## the reaction cyclo[C(CHC)CCCHCHCH]* → cyclo[C(CC)CCCHCHCH]* + H* on Mo(321)
r2SCAN+rVV10//rev-vdW-DF2 results
remark: the same calculation in rev-vdW-DF2 missed its lab check
activation energy (E$_{a}$) relative to the adsorbed reactant state: 1.06 eV

## SiF$_{3}$CH$_{3}$* → SiF$_{2}$CH$_{3}$* + F* on Ru(0001)
RPBE//rev-vdW-DF2 results
remark: DFT didn't follow the whole path; the reactant is unbound in this method, so this means little
activation energy (E$_{a}$) relative to the adsorbed reactant state: 0.98 eV